Calculated properties

Crystal & Case & Theory & Remark & Result \\
\hline
a free-standing (100) film of 8 cation layers cut from tetragonal (P42/nmc) ZrO2 & indexed on a 3.6 × 3.6 × 5.2 Å cell, with 3 HF taken up on each face per 37 Å² cell & r²SCAN+rVV10 & not checked against measurements; it may have no barrier to the lower form; sensitive to the arrangement of H; only metastable & mean bond length of F bound to 1 cation (at the face with the higher vacuum level) 1.96 Å; mean Bader charge of F bound to 1 cation (at the face with the higher vacuum level) -0.73 e; avg. F bond length (F CN = 2, higher-E$_{vac}$ side) 2.19 Å; average Bader charge of 2-fold cation-coordinated fluorine at the higher-vacuum-level surface -0.79 e; avg. O bond length (O CN = 3, higher-E$_{vac}$ side) 2.10 Å; average Bader charge of 3-fold cation-coordinated oxygen at the higher-vacuum-level surface -1.30 e \\
free-standing (111) slab of polar orthorhombic (Pca21) Hf$_{0.5}$Zr$_{0.5}$O$_{2}$ with 3 cation layers & polar axis c, Hf and Zr in alternate planes, with 4 × (O replaced by 2 F) on each face per 45 Å² cell & r²SCAN+rVV10 & not checked against measurements; it may have no barrier to the lower form; only metastable & mean bond length of F bound to 1 cation (at the polarization's negative face) 1.90 Å; mean Bader charge of F bound to 1 cation (at the polarization's negative face) -0.67 e; avg. F bond length (F CN = 2, negative polar face) 2.10 Å; average Bader charge of 2-fold cation-coordinated fluorine at the negatively polarized surface -0.72 e; avg. F bond length (F CN = 3, negative polar face) 2.23 Å; average Bader charge of 3-fold cation-coordinated fluorine at the negatively polarized surface -0.78 e \\
free-standing (101) slab of polar orthorhombic (Pca21) HfO$_{2}$ with 8 cation layers & polar axis c, with 3 HF taken up on each face per 36 Å² cell & r²SCAN+rVV10 & not checked against measurements; it may have no barrier to the lower form; only metastable & mean bond length of F bound to 1 cation (at the polarization's negative face) 2.02 Å; mean Bader charge of F bound to 1 cation (at the polarization's negative face) -0.74 e; average cation–FH bond length for 1-fold coordinated FH on the negative polar surface 2.2 Å; average net Bader charge of 1-fold cation-coordinated FH at the negative polar surface -0.01 e; avg. O bond length (O CN = 3, negative polar face) 2.10 Å; average Bader charge of 3-fold cation-coordinated oxygen at the negatively polarized surface -1.31 e \\